With r2SCAN, we obtain for an O atom (bonded to 1 In, 2 Ga and 1 Zn; 2.69 Å from the defect) at an O vacancy holding one H (charge +1; as H on metal; the missing O was bonded to 1 Ga and 3 Zn; nearest metals Zn at 1.9 Å, Zn at 1.9 Å, Ga at 2.4 Å, Zn at 3.0 Å and Ga at 3.4 Å) in amorphous In-Ga-Zn oxide (In:Ga:Zn = 1:3:2) (remark: not checked against measurements; a learned potential made the glass; without the cell's charged background, about 0.2 eV higher per unit of positive charge; with the core hole its sign may differ) an O 1s XPS binding energy shift (initial-state approximation) referenced to the mean of all O sites in the defect-free film of 0.00 eV and a change in the atom's initial-state O 1s binding energy on introducing the defect of 0.32 eV.
Calculations on an O atom (bonded to 3 Ga; 2.01 Å from the defect) at an O vacancy with one H 2.1 Å away (charge -1; as H on metal; the missing O was bonded to 3 Ga; the metals nearest to the vacant site are Ga at 1.5 Å, Ga at 1.6 Å, Ga at 2.1 Å, Ga at 3.2 Å and Zn at 3.3 Å) in amorphous gallium zinc oxide with an atomic Ga:Zn ratio of 5:1 with r2SCAN (remark: not checked against measurements; a learned potential made the glass; metals trap two of the electrons; without the cell's charged background, about 0.2 eV higher per unit of positive charge; with the core hole its sign may differ) yield an O 1s XPS binding energy shift (initial-state approximation) referenced to the mean of all O sites in the defect-free film of -0.45 eV and a change in the atom's initial-state O 1s binding energy on introducing the defect of 0.07 eV.
With r2SCAN, we obtain for an O atom (bonded to 3 Ga and 1 Zn; 2.88 Å from the defect) at interstitial H (charge +1; as a hydroxyl; nearest metals Ga at 2.4 Å, Ga at 2.4 Å, Ga at 2.6 Å, Ga at 2.9 Å and Ga at 2.9 Å) in amorphous Ga-Zn oxide (Ga:Zn = 2:1) (remark: not checked against measurements; a learned potential made the glass; includes a lasting rearrangement of the glass; without the cell's charged background, about 0.2 eV higher per unit of positive charge; with the core hole its sign may differ) an O 1s XPS binding energy shift (initial-state approximation) referenced to the mean of all O sites in the defect-free film of -0.08 eV and a change in the atom's initial-state O 1s binding energy on introducing the defect of 0.01 eV.
Calculations on an O atom (bonded to 1 In and 3 Zn; 3.06 Å from the defect) at an O vacancy with one H 4.1 Å away (charge -1; as H on metal; the missing O was bonded to 1 In and 3 Zn; the metals nearest to the vacant site are In at 1.4 Å, Zn at 1.8 Å, Zn at 2.1 Å, Zn at 2.7 Å and Zn at 3.3 Å) in amorphous indium zinc oxide with an atomic In:Zn ratio of 1:3 with r2SCAN (remark: not checked against measurements; a learned potential made the glass; it may ionize in a larger cell; metals trap two of the electrons, and in HSE06 such forms are almost never as stable as charge +1; without the cell's charged background, about 0.2 eV higher per unit of positive charge; with the core hole its sign may differ) yield an O 1s XPS binding energy shift (initial-state approximation) referenced to the mean of all O sites in the defect-free film of 0.41 eV and a change in the atom's initial-state O 1s binding energy on introducing the defect of -0.03 eV.
Calculations on an O atom (neighbours Ga at 1.80 Å (which has 4 O), Ga at 1.84 Å (3 O); 3.26 Å from the defect) at an O vacancy holding one H (charge -1; as H on metal; the missing O was bonded to 1 In and 2 Ga; nearest metals Ga at 1.8 Å, In at 2.1 Å, Ga at 2.1 Å, Ga at 3.4 Å and Ga at 3.6 Å) in amorphous indium gallium oxide with an atomic In:Ga ratio of 1:5 with r2SCAN (remark: not checked against measurements; a learned potential made the glass; metals trap two of the electrons, and in HSE06 such forms are almost never as stable as charge +1; without the cell's charged background, about 0.2 eV higher per unit of positive charge; with the core hole its sign may differ) yield an O 1s XPS binding energy shift (initial-state approximation) referenced to the mean of all O sites in the defect-free film of -1.07 eV and a change in the atom's initial-state O 1s binding energy on introducing the defect of -0.68 eV.
Calculations on an O atom (bonded to 2 In and 1 Ga; 2.54 Å from the defect) at interstitial H (charge +1; as a hydroxyl; nearest metals Ga at 2.5 Å, In at 2.6 Å, In at 2.6 Å, In at 2.9 Å and In at 3.1 Å) in amorphous oxide with a metal composition of In:Ga:Zn = 5:1:3 with r2SCAN (remark: not checked against measurements; a learned potential made the glass; without the cell's charged background, about 0.2 eV higher per unit of positive charge; with the core hole its sign may differ) yield an O 1s XPS binding energy shift (initial-state approximation) referenced to the mean of all O sites in the defect-free film of 0.16 eV and a change in the atom's initial-state O 1s binding energy on introducing the defect of 0.05 eV.
Calculations on an O atom (bonded to 3 In; 3.22 Å from the defect) at an O vacancy with one H 4.6 Å away (charge +1; as H on metal; the missing O was bonded to 1 In and 3 Zn; the metals nearest to the vacant site are Zn at 1.9 Å, Zn at 2.3 Å, In at 2.6 Å, Zn at 2.9 Å and Ga at 3.2 Å) in amorphous InGaZnO<sub>4</sub> quenched at 270 K/ps with r2SCAN (remark: not checked against measurements; a learned potential made the glass; includes a lasting rearrangement of the glass; without the cell's charged background, about 0.2 eV higher per unit of positive charge; with the core hole its sign may differ) yield an O 1s XPS binding energy shift (initial-state approximation) referenced to the mean of all O sites in the defect-free film of -0.13 eV and a change in the atom's initial-state O 1s binding energy on introducing the defect of -0.11 eV.
Calculations on an O atom (of a hydroxyl; neighbours Ga at 2.00 Å (which has 5 O), Zn at 2.04 Å (4 O), In at 2.35 Å (6 O); H at 0.974 Å; 0.97 Å from the defect) at interstitial H (charge +1; as a hydroxyl; nearest metals Ga at 2.4 Å, In at 2.5 Å, Zn at 2.6 Å, Zn at 2.7 Å and In at 3.2 Å) in amorphous In-Ga-Zn oxide (In:Ga:Zn = 2:1:3) with r2SCAN (remark: not checked against measurements; a learned potential made the glass; includes a lasting rearrangement of the glass; without the cell's charged background, about 0.2 eV higher per unit of positive charge; with the core hole its sign may differ) yield an O 1s XPS binding energy shift (initial-state approximation) referenced to the mean of all O sites in the defect-free film of 0.87 eV and a change in the atom's initial-state O 1s binding energy on introducing the defect of 1.06 eV.
Calculations on an O atom (bonded to 1 Ga and 2 Zn; 3.43 Å from the defect) at interstitial H (charge -1; as H on metal; nearest metals Zn at 1.7 Å, Zn at 1.7 Å, Zn at 3.1 Å, Zn at 3.1 Å and Zn at 3.3 Å) in amorphous oxide with a metal composition of In:Ga:Zn = 1:3:6 with r2SCAN (remark: not checked against measurements; a learned potential made the glass; usually not the lowest form at this charge; without the cell's charged background, about 0.2 eV higher per unit of positive charge; with the core hole its sign may differ) yield an O 1s XPS binding energy shift (initial-state approximation) referenced to the mean of all O sites in the defect-free film of 0.16 eV and a change in the atom's initial-state O 1s binding energy on introducing the defect of 0.00 eV.
Calculations on an O atom (bonded to 3 In and 1 Zn; 2.71 Å from the defect) at an O vacancy (charge 0; the missing O was bonded to 4 In; nearest metals In at 1.9 Å, In at 2.3 Å, In at 2.6 Å, In at 2.6 Å and In at 2.8 Å) in amorphous oxide with a metal composition of In:Ga:Zn = 3:1:1 with r2SCAN (remark: not checked against measurements; a learned potential made the glass; it may ionize in a larger cell; with the core hole its sign may differ) yield an O 1s XPS binding energy shift (initial-state approximation) referenced to the mean of all O sites in the defect-free film of 0.38 eV and a change in the atom's initial-state O 1s binding energy on introducing the defect of 0.10 eV.
With r2SCAN, we obtain for an O atom (bonded to 3 In; 3.83 Å from the defect) at an O vacancy with one H 2.1 Å away (charge -1; as H on metal; the missing O was bonded to 3 In; the metals nearest to the vacant site are In at 1.6 Å, In at 1.8 Å, In at 2.1 Å, In at 3.6 Å and In at 3.8 Å) in amorphous In<sub>2</sub>O<sub>3</sub> (a-In<sub>2</sub>O<sub>3</sub>) (remark: not checked against measurements; a learned potential made the glass; it may ionize in a larger cell; metals trap two of the electrons, and in HSE06 such forms are almost never as stable as charge +1; without the cell's charged background, about 0.2 eV higher per unit of positive charge; with the core hole its sign may differ) an O 1s XPS binding energy shift (initial-state approximation) referenced to the mean of all O sites in the defect-free film of -0.54 eV and a change in the atom's initial-state O 1s binding energy on introducing the defect of -0.02 eV.
With r2SCAN, we obtain for an O atom (bonded to 4 Zn; 2.79 Å from the defect) at an O vacancy with one H 3.1 Å away (charge -1; as H on metal; the missing O was bonded to 1 In, 1 Ga and 2 Zn; the metals nearest to the vacant site are In at 1.7 Å, In at 2.1 Å, Zn at 2.2 Å, Ga at 2.7 Å and Zn at 3.2 Å) in amorphous In-Ga-Zn oxide (In:Ga:Zn = 1:1:2) (remark: not checked against measurements; a learned potential made the glass; metals trap two of the electrons, and in HSE06 such forms are almost never as stable as charge +1; includes a lasting rearrangement of the glass; without the cell's charged background, about 0.2 eV higher per unit of positive charge; with the core hole its sign may differ) an O 1s XPS binding energy shift (initial-state approximation) referenced to the mean of all O sites in the defect-free film of 0.05 eV and a change in the atom's initial-state O 1s binding energy on introducing the defect of -0.21 eV.
Calculations on an O atom (neighbours Ga at 1.82 Å (which has 4 O), Ga at 1.88 Å (4 O), In at 2.23 Å (6 O); 1.76 Å from the defect) at an O vacancy (charge +2; the missing O was bonded to 1 In and 2 Ga; nearest metals Ga at 1.9 Å, Ga at 2.3 Å, In at 2.5 Å, In at 3.0 Å and Ga at 3.2 Å) in amorphous In-Ga-Zn oxide (In:Ga:Zn = 2:3:1) with r2SCAN (remark: not checked against measurements; a learned potential made the glass; without the cell's charged background, about 0.2 eV higher per unit of positive charge; with the core hole its sign may differ) yield an O 1s XPS binding energy shift (initial-state approximation) referenced to the mean of all O sites in the defect-free film of 0.82 eV and a change in the atom's initial-state O 1s binding energy on introducing the defect of 0.96 eV.
Calculations on an O atom (bonded to 1 In and 2 Ga; 3.64 Å from the defect) at interstitial H (charge -1; as a hydroxyl; nearest metals Ga at 2.4 Å, Ga at 2.4 Å, Ga at 2.5 Å, In at 2.6 Å and Ga at 2.8 Å) in amorphous oxide with a metal composition of In:Ga:Zn = 1:4:1 with r2SCAN (remark: not checked against measurements; a learned potential made the glass; metals trap two of the electrons, and in HSE06 such forms are almost never as stable as charge +1; includes a lasting rearrangement of the glass; without the cell's charged background, about 0.2 eV higher per unit of positive charge; with the core hole its sign may differ) yield an O 1s XPS binding energy shift (initial-state approximation) referenced to the mean of all O sites in the defect-free film of 0.15 eV and a change in the atom's initial-state O 1s binding energy on introducing the defect of -0.23 eV.
Calculations on an O atom (bonded to 4 In; 2.35 Å from the defect) at an O vacancy (charge +2; the missing O was bonded to 3 In and 1 Ga; nearest metals In at 2.1 Å, In at 2.2 Å, In at 2.6 Å, Ga at 2.6 Å and In at 3.6 Å) in amorphous indium gallium oxide with an atomic In:Ga ratio of 3:1 with r2SCAN (remark: not checked against measurements; a learned potential made the glass; without the cell's charged background, about 0.2 eV higher per unit of positive charge; with the core hole its sign may differ) yield an O 1s XPS binding energy shift (initial-state approximation) referenced to the mean of all O sites in the defect-free film of 0.20 eV and a change in the atom's initial-state O 1s binding energy on introducing the defect of 0.32 eV.
Calculations on an O atom (bonded to 1 In and 2 Ga; to 2 In and 2 Ga without the defect; 3.04 Å from the defect) at an O vacancy holding one H (charge -1; as H on metal; the missing O was bonded to 1 In, 1 Ga and 1 Zn; nearest metals In at 1.7 Å, Ga at 1.8 Å, Ga at 2.7 Å, Ga at 3.1 Å and In at 3.7 Å) in amorphous oxide with a metal composition of In:Ga:Zn = 3:2:1 with r2SCAN (remark: not checked against measurements; a learned potential made the glass; metals trap two of the electrons, and in HSE06 such forms are almost never as stable as charge +1; includes a lasting rearrangement of the glass; without the cell's charged background, about 0.2 eV higher per unit of positive charge; with the core hole its sign may differ) yield an O 1s XPS binding energy shift (initial-state approximation) referenced to the mean of all O sites in the defect-free film of -0.39 eV and a change in the atom's initial-state O 1s binding energy on introducing the defect of -0.36 eV.